DFT results

r2SCAN+rVV10 run on H/AlN(0001), with the reaction site excluded from the H coverage, reaction Al(CH3)3(g) + NH2* → NH(Al(CH3)2)* + CH4(g) (exchange with a surface group; the two bonds swap partners) at a surface Al atom, 3/4 ML H, with an H-terminated Al neighbour, 1.00 nm² supercell (remark: the surface rearranged as it relaxed) finished: formed Al-N bond length in the final state (FS) = 1.92 Å
r2SCAN+rVV10 run on pristine (11-20) facet of GaN, reaction AlCl3(g) → AlCl2* + Cl* (dissociative adsorption; AlCl2 goes to the N atom and Cl to the Ga atom) at two bonded surface atoms (bare Ga and bare N), 1.14 nm² supercell finished: equilibrium length of the product's newly created Al-N bond = 2.00 Å, equilibrium length of the product's newly created Cl-Ga bond = 2.16 Å